DFT results

RPBE//rev-vdW-DF2 run on reaction CO2* → CO* + O* on Al/Ni-terminated NiAl(110) precovered with 8.5 CO per nm², supercell area of 0.94 nm² (remark: the surface itself rearranges; the reactant is unbound in this method, so this means little) finished: activation barrier from the adsorbed reactant = 1.78 eV